Compound  Space group  Method  Result
Sr2Mg5Zn3  Cmc21  r2SCAN meta-GGA  mean Bader charge (Sr) 1.24 e; mean Bader charge (Mg) 1.00 e; mean Bader charge (Zn) -2.49 e
ZnRh2O4  Fd-3m  r2SCAN meta-GGA  mean Bader charge (Zn) 1.33 e; mean Bader charge (Rh) 1.36 e; mean Bader charge (O) -1.02 e
tetragonal Sr$_{2}$Pd$_{3}$AlSi$_{4}$  P-4m2  r2SCAN meta-GGA  mean Bader charge (Sr) 1.37 e; mean Bader charge (Pd) -1.05 e; mean Bader charge (Al) 1.67 e; mean Bader charge (Si) -0.31 e
orthorhombic La$_{2}$GeN  Cmcm  r2SCAN meta-GGA  mean Bader charge (La) 1.46 e; mean Bader charge (Ge) -1.10 e; mean Bader charge (N) -1.83 e
orthorhombic TiAlGe  Cmcm  r2SCAN meta-GGA  mean Bader charge (Ti) 1.10 e; mean Bader charge (Al) -0.01 e; mean Bader charge (Ge) -1.09 e
CaLa3Y3  P-1  r2SCAN meta-GGA  mean Bader charge (Ca) 1.05 e; mean Bader charge (La) -0.24 e; mean Bader charge (Y) -0.06 e
monoclinic La$_{8}$Zn$_{2}$Al  C2/m  r2SCAN meta-GGA  mean Bader charge (La) 0.62 e; mean Bader charge (Zn) -1.60 e; mean Bader charge (Al) -1.73 e
tetragonal Ni$_{7}$InGe$_{2}$  I4/mmm  r2SCAN meta-GGA  mean Bader charge (Ni) -0.10 e; mean Bader charge (In) 0.50 e; mean Bader charge (Ge) 0.08 e
monoclinic Ag$_{3}$Cu$_{2}$PuO$_{6}$  C2/m  r2SCAN+U  mean Bader charge (Ag) 0.54 e; mean Bader charge (Cu) 1.19 e; mean Bader charge (Pu) 2.54 e; mean Bader charge (O) -1.09 e
RbAgTiTe3  P21/m  r2SCAN+rVV10  mean Bader charge (Rb) 0.78 e; mean Bader charge (Ag) 0.05 e; mean Bader charge (Ti) 1.54 e; mean Bader charge (Te) -0.79 e
Ba4AsI5  C2/m  r2SCAN+rVV10  mean Bader charge (Ba) 1.43 e; mean Bader charge (As) -1.89 e; mean Bader charge (I) -0.77 e
tetragonal MgTi$_{2}$NiPt$_{2}$Zn$_{2}$  P-4m2  r2SCAN meta-GGA  mean Bader charge (Mg) 1.56 e; mean Bader charge (Ti) 1.41 e; mean Bader charge (Ni) -0.31 e; mean Bader charge (Pt) -2.06 e; mean Bader charge (Zn) 0.04 e
orthorhombic HoCd$_{3}$  Cmcm  r2SCAN meta-GGA  mean Bader charge (Ho) 1.44 e; mean Bader charge (Cd) -0.48 e
orthorhombic Cs$_{2}$HgTaBr$_{6}$  Pmmn  r2SCAN+rVV10  mean Bader charge (Cs) 0.87 e; mean Bader charge (Hg) 0.00 e; mean Bader charge (Ta) 2.06 e; mean Bader charge (Br) -0.63 e
tetragonal ScTiPd$_{4}$Al$_{2}$  P4/mmm  r2SCAN meta-GGA  mean Bader charge (Sc) 1.64 e; mean Bader charge (Ti) 1.54 e; mean Bader charge (Pd) -1.47 e; mean Bader charge (Al) 1.35 e
rhombohedral Ba$_{3}$Cr$_{2}$O$_{6}$  R-3c  r2SCAN+U  mean Bader charge (Ba) 1.53 e; mean Bader charge (Cr) 1.77 e; mean Bader charge (O) -1.36 e
orthorhombic Ti$_{3}$Cu$_{3}$Ga$_{2}$  Pmmm  r2SCAN meta-GGA  mean Bader charge (Ti) 1.16 e; mean Bader charge (Cu) -0.65 e; mean Bader charge (Ga) -0.77 e
orthorhombic NaLiNH  Pnma  r2SCAN meta-GGA  mean Bader charge (Na) 0.82 e; mean Bader charge (Li) 0.86 e; mean Bader charge (N) -1.87 e; mean Bader charge (H) 0.19 e
LiY3Si2O8F2  C2/c  r2SCAN meta-GGA  mean Bader charge (Li) 0.92 e; mean Bader charge (Y) 2.33 e; mean Bader charge (Si) 3.30 e; mean Bader charge (O) -1.61 e; mean Bader charge (F) -0.83 e
monoclinic AsP  C2/m  r2SCAN+rVV10  mean Bader charge (As) 0.09 e; mean Bader charge (P) -0.09 e
orthorhombic FePd$_{3}$  Pmmn  r2SCAN meta-GGA  mean Bader charge (Fe) 0.83 e; mean Bader charge (Pd) -0.28 e
BaV2SbO8  P-3  r2SCAN+U  mean Bader charge (Ba) 1.69 e; mean Bader charge (V) 2.23 e; mean Bader charge (Sb) 2.89 e; mean Bader charge (O) -1.13 e
triclinic Pd$_{4}$Pt$_{3}$P$_{2}$  P-1  r2SCAN meta-GGA  mean Bader charge (Pd) 0.05 e; mean Bader charge (Pt) -0.21 e; mean Bader charge (P) 0.22 e
rhombohedral CaLa$_{2}$Pt  R3m  r2SCAN meta-GGA  mean Bader charge (Ca) 0.44 e; mean Bader charge (La) 0.77 e; mean Bader charge (Pt) -1.98 e
tetragonal Ag$_{5}$(BF$_{4}$)F$_{4}$  I-4  r2SCAN meta-GGA  mean Bader charge (Ag) 0.76 e; mean Bader charge (B) 2.52 e; mean Bader charge (F) -0.79 e
orthorhombic Bi$_{2}$HgNpO$_{8}$  Cmmm  r2SCAN meta-GGA  mean Bader charge (Bi) 2.17 e; mean Bader charge (Hg) 1.10 e; mean Bader charge (Np) 2.93 e; mean Bader charge (O) -1.05 e
rhombohedral Mg$_{4}$Au$_{2}$In  R-3m  r2SCAN meta-GGA  mean Bader charge (Mg) 1.54 e; mean Bader charge (Au) -2.69 e; mean Bader charge (In) -0.76 e
NaCo3(HAsO4)2(AsO4)  C2/c  r2SCAN+U  mean Bader charge (Na) 0.89 e; mean Bader charge (Co) 1.48 e; mean Bader charge (H) 0.66 e; mean Bader charge (As) 2.84 e; mean Bader charge (O) -1.26 e
orthorhombic SrLa$_{3}$O$_{4}$Se$_{3}$  Amm2  r2SCAN meta-GGA  mean Bader charge (Sr) 1.58 e; mean Bader charge (La) 2.04 e; mean Bader charge (O) -1.37 e; mean Bader charge (Se) -0.74 e
triclinic CrVMoO$_{7}$  P-1  r2SCAN+U  mean Bader charge (Cr) 1.99 e; mean Bader charge (V) 2.32 e; mean Bader charge (Mo) 2.79 e; mean Bader charge (O) -1.01 e
hexagonal LaPt$_{2}$Al  P6$_{3}$/mmc  r2SCAN meta-GGA  mean Bader charge (La) 1.65 e; mean Bader charge (Pt) -1.76 e; mean Bader charge (Al) 1.87 e
TiCuZn2  F-43m  r2SCAN meta-GGA  mean Bader charge (Ti) 1.29 e; mean Bader charge (Cu) -0.70 e; mean Bader charge (Zn) -0.29 e